Simulation summary

Compound, System, Functional, Remark, Result
isolated slab with 6 metal-atom layers built from bulk P21/c Hf₀.₅Zr₀.₅O₂ in the (1̄11) orientation, "Hf and Zr in alternate planes, with 2 H2O taken up on each face, doped with 2 La for Hf and 1 O vacancy per 44 Å² cell, dopants in the middle layers", PBEsol on r2SCAN+rVV10 geometries, not checked against measurements, solution energy (taking up hexagonal La2O3 and giving off monoclinic HfO2) 0.859 eV per La
isolated slab with 6 metal-atom layers built from bulk P21/c ZrO₂ in the (001) orientation, "2×1 cell, bare, La–F codoped (1 La for Zr, 1 F for O) per 54 Å² cell, dopants in the outermost cation layer", PBEsol on r2SCAN+rVV10 geometries, not checked against measurements, solution energy (taking up hexagonal La2O3 and HF and giving off monoclinic ZrO2 and H2O) -2.247 eV per La; change on doping in the vacuum-level step (face near the dopants minus far face) -1.36 eV
free-standing (010) slab of polar orthorhombic (Pca21) HfO₂ with 6 cation layers, "polar axis c, 2×1 cell, bare, doped with 2 La for Hf and 1 O vacancy per 53 Å² cell, dopants in the outermost cation layer at the face with the higher vacuum level before doping", r2SCAN+rVV10, not checked against measurements; includes a lasting rearrangement of the host, solution energy (taking up hexagonal La2O3 and giving off monoclinic HfO2) -0.814 eV per La; change on doping in the vacuum-level step (face with the higher vacuum level before doping minus face with the lower vacuum level before doping) -2.37 eV